Simulation summary

1. MnSc2Mg [P4/mmm, tetragonal], (110) surface, t_film = 6.7 Å: PBEsol+DMFT largest long-lived d-shell local moment in the paramagnetic state 2.303 μB, largest equal-time local magnetic moment of any d shell 2.845 μB
2. LuTi7Co8 [Fd-3m], far pair: PBEsol+DMFT largest long-lived d-shell local moment in the paramagnetic state 0.547 μB, largest equal-time local magnetic moment of any d shell 1.622 μB
3. Sr2NiCuP2 [P-6m2], (11-20) surface, 4.0 Å film: PBEsol+DMFT largest long-lived d-shell local moment in the paramagnetic state 0.339 μB, largest equal-time local magnetic moment of any d shell 0.957 μB, quasiparticle mass renormalization 1.771
4. Ni5Pd4Co2 [C2/m, monoclinic]: PBEsol+DMFT largest long-lived d-shell local moment in the paramagnetic state 1.660 μB, largest equal-time local magnetic moment of any d shell 1.906 μB, quasiparticle mass renormalization 3.826
5. CoAl6Si2 [P31m], neutral Si vacancy, 27-atom cell: PBEsol+DMFT largest long-lived d-shell local moment in the paramagnetic state 0.044 μB, largest equal-time local magnetic moment of any d shell 1.296 μB
6. Mn2YGe2 [I4/mmm, tetragonal], (100) surface, t_film = 5.8 Å: PBEsol+DMFT largest long-lived d-shell local moment in the paramagnetic state 3.023 μB, largest equal-time local magnetic moment of any d shell 3.281 μB
7. ilmenite-type ZnTiO3 [R-3], Ni substituting for Zn, 12.5% Ni: PBEsol+DMFT largest long-lived d-shell local moment in the paramagnetic state 1.858 μB, largest equal-time local magnetic moment of any d shell 1.901 μB
8. Ni2Y2Te [P-6m2, hexagonal], (11-20) surface, t_film = 4.0 Å: PBEsol+DMFT largest long-lived d-shell local moment in the paramagnetic state 0.087 μB, largest equal-time local magnetic moment of any d shell 0.998 μB, quasiparticle mass renormalization 1.201
9. Rh3Al4 [R-3m]: PBEsol+DMFT largest long-lived d-shell local moment in the paramagnetic state 0.040 μB, largest equal-time local magnetic moment of any d shell 1.117 μB
10. CuBa2O3 [Immm, orthorhombic], As replacing O (As_O) (next to 2 Cu), substitution level 1/15: PBEsol+DMFT (remark: doubtful: differences from other cells or methods may come from unequal k-meshes, smearings or other settings) largest long-lived d-shell local moment in the paramagnetic state 0.009 μB, largest equal-time local magnetic moment of any d shell 0.449 μB
11. YTiF6 [Fm-3m], (001) surface, 4.1 Å film: PBEsol+DMFT largest long-lived d-shell local moment in the paramagnetic state 0.988 μB, largest equal-time local magnetic moment of any d shell 1.233 μB
12. RuPrGe [P4/nmm, tetragonal]: PBEsol+DMFT largest long-lived d-shell local moment in the paramagnetic state 0.078 μB, largest equal-time local magnetic moment of any d shell 1.482 μB, quasiparticle mass renormalization 1.060
13. CuAl2-type iron digermanide, Ta replacing Ge (Ta_Ge), substitution level 1/16: PBEsol+DMFT largest long-lived d-shell local moment in the paramagnetic state 1.049 μB, largest equal-time local magnetic moment of any d shell 1.949 μB
14. Ni3PdPt2 [P3m1, trigonal]: PBEsol+DMFT largest long-lived d-shell local moment in the paramagnetic state 0.546 μB, largest equal-time local magnetic moment of any d shell 1.064 μB, quasiparticle mass renormalization 2.300
15. K5CoSeO2 [P4/mmm], As substituting for Se, 1 in 4: PBEsol+DMFT largest long-lived d-shell local moment in the paramagnetic state 1.983 μB, largest equal-time local magnetic moment of any d shell 2.098 μB
16. C54 Al2Ru: PBEsol+DMFT largest long-lived d-shell local moment in the paramagnetic state 0.009 μB, largest equal-time local magnetic moment of any d shell 1.405 μB
17. Cr3NAs [I4/mcm, tetragonal], (100) surface, t_film = 10.5 Å: PBEsol+DMFT largest long-lived d-shell local moment in the paramagnetic state 3.915 μB, largest equal-time local magnetic moment of any d shell 4.076 μB
18. Sn6Fe6Ti [P6/mmm, hexagonal]: PBEsol+DMFT (remark: not the ground state) largest long-lived d-shell local moment in the paramagnetic state 1.642 μB, largest equal-time local magnetic moment of any d shell 2.235 μB
19. V2NiMnO7 [C2, monoclinic]: PBEsol+DMFT (remark: not the ground state) largest long-lived d-shell local moment in the paramagnetic state 4.770 μB, largest equal-time local magnetic moment of any d shell 4.795 μB
20. PtCo2 [I4/mmm, tetragonal], neutral Co-site vacancy (V_Co), periodic cell with 27 atoms: PBEsol+DMFT largest long-lived d-shell local moment in the paramagnetic state 1.344 μB, largest equal-time local magnetic moment of any d shell 1.808 μB
21. PdPt2V [P4/mmm, tetragonal], neutral Pd-site vacancy (v_Pd), periodic cell with 32 atoms: PBEsol+DMFT largest long-lived d-shell local moment in the paramagnetic state 1.610 μB, largest equal-time local magnetic moment of any d shell 2.352 μB
22. V6AuSi [Pm-3], neutral Si vacancy, 32-atom cell: PBEsol+DMFT largest long-lived d-shell local moment in the paramagnetic state 0.377 μB, largest equal-time local magnetic moment of any d shell 1.952 μB
23. Fe4TaSc [F-43m, cubic]: PBEsol+DMFT largest long-lived d-shell local moment in the paramagnetic state 0.895 μB, largest equal-time local magnetic moment of any d shell 2.012 μB
24. Zr8Ti [P6/mmm, hexagonal]: PBEsol+DMFT largest long-lived d-shell local moment in the paramagnetic state 0.247 μB, largest equal-time local magnetic moment of any d shell 1.624 μB, quasiparticle mass renormalization 1.061
25. NiAs-type SnAu, Ni replacing Au (Ni_Au), substitution level 1/16: PBEsol+DMFT largest long-lived d-shell local moment in the paramagnetic state 0.043 μB, largest equal-time local magnetic moment of any d shell 0.949 μB
26. FeAl2 [Fd-3m]: PBEsol+DMFT largest long-lived d-shell local moment in the paramagnetic state 0.331 μB, largest equal-time local magnetic moment of any d shell 1.690 μB
27. aluminum vanadate [P2/c, monoclinic]: PBEsol+DMFT largest long-lived d-shell local moment in the paramagnetic state 0.042 μB, largest equal-time local magnetic moment of any d shell 1.440 μB
28. PdNaO6I [P312, trigonal], (11-20) surface, t_film = 5.1 Å: PBEsol+DMFT largest long-lived d-shell local moment in the paramagnetic state 0.028 μB, largest equal-time local magnetic moment of any d shell 1.033 μB
29. AlWNb4 [C2/m, monoclinic]: PBEsol+DMFT largest long-lived d-shell local moment in the paramagnetic state 0.138 μB, largest equal-time local magnetic moment of any d shell 1.742 μB, quasiparticle mass renormalization 1.105
30. Al2Ru3Cr [Cmmm, orthorhombic]: PBEsol+DMFT largest long-lived d-shell local moment in the paramagnetic state 0.899 μB, largest equal-time local magnetic moment of any d shell 2.161 μB, quasiparticle mass renormalization 1.623
31. Al5Ti4 [I4/mmm, tetragonal]: PBEsol+DMFT largest long-lived d-shell local moment in the paramagnetic state 0.198 μB, largest equal-time local magnetic moment of any d shell 1.663 μB, quasiparticle mass renormalization 1.184
32. RuPtO4 [P21/c], (010) surface, 4.5 Å film: PBEsol+DMFT largest long-lived d-shell local moment in the paramagnetic state 0.297 μB, largest equal-time local magnetic moment of any d shell 1.617 μB